First-principles data

RuCo5 (Amm2), +3% biaxial strain in the (100) plane by DFT (PBE) -> magnetic moment per atom 1.2 μ_B/atom
MnSb2Si (P3m1), +1.5% (0001) biaxial strain by DFT (LDA) -> magnetic moment per atom 0.8 μ_B/atom
La2Co3 (Cmce) by DFT (LDA) -> magnetic moment per atom 0.4 μ_B/atom
CeEu3O4 (Amm2), at 15 GPa by DFT (r2SCAN) -> magnetic moment per atom 2.9 μ_B/atom